First-principles data

compound	system	functional	remark	E<sub>B</sub>(Ru 3d5/2) − E<sub>B</sub>(substrate Ru 3d5/2) [eV]
bare RuAl(110)	surface Ru atom (bonded to 6 Al and 4 Ru, and to 3 C of the adsorbate; 0.1 Å above the adsorbate-free surface's top heavy atom) beside reacted hexafluorobutadiene (split into 3 × F (on Al and Ru) and C4F3 (on Al and Ru)), coverage 1.00 per nm²	PBEsol ΔSCF on r2SCAN+rVV10 geometries	its lab check passed, but had no case like this; other products may be lower	0.81